DFT results

Within PBEsol ΔSCF on r2SCAN+rVV10 geometries, a C atom (in C10H9Co2O4; bonded to 3 H and C; one of 3 alike) of reacted dicobalt hexacarbonyl tert-butylacetylene (split into C10H9Co2O4 (on Ir), 2 × CO (on Ir) and H (on Ir)) on bare (111)-oriented iridium surface (adsorbate coverage of 0.63 per nm²) (remark: its lab check passed, but had no case like this; other products may be lower; a charge-transfer final state, so the main line may lie higher) is found to have an EB(C 1s) (EF = 0, calibrated to one experimental line) of 283.57 eV.
Within DD-PBE0 on HSE06 geometries, Hf on Al's site next to a vacancy of O in α-Al2O3 (R-3c) (charge 0, spin 1/2, about C1 symmetry, nucleus: Al with 5 O at 1.85 to 2.00 Å, 3.15 Å from the atom with the most spin) is found to have a ²⁷Al quadrupolar coupling constant of 1.95 MHz and a N↑ − N↓ in the atom's Voronoi cell of -0.024 electrons.
The reaction Hf-O + H2 → Hf-H + H-O of one molecule with one Hf-O bond in La2Hf2O7 in non-crystalline form (at one 2.15 Å bond picked for a low transition state and for a low product, with the attacked Hf bonded to 6 O, and the leaving O to 2 Hf and 2 La at angles of 90°, 123° and 126° to the bond) was studied in transition-state theory on r2SCAN+rVV10 (remark: not checked against measurements; a learned potential made the glass; other bonds change too; may be several orders of magnitude too high; the search is unsure in glasses with a metal; no tunnelling or back reaction), where its log10 rate coefficient (s⁻¹, molecule already at the bond, 25 °C) equals 11.9.
the reaction of WH3Br2 with H2 to form WH4Br and HBr in the gas phase was studied in collision-limit rate theory on r2SCAN-D4//ωB97X-D3(BJ) (remark: the same calculation in ωB97M-V missed its lab check on rates; no saddle was found, and the real rate may be far lower; strong spin-orbit coupling is left out), where its upper bound on log10 k_HPL at 100 °C (k in cm³/molecule/s) equals -29.4, its upper bound on log10 k_HPL at 200 °C (k in cm³/molecule/s) equals -24.8, its upper bound on log10 k_HPL at 300 °C (k in cm³/molecule/s) equals -21.8 and its upper bound on log10 k_HPL at 400 °C (k in cm³/molecule/s) equals -19.7.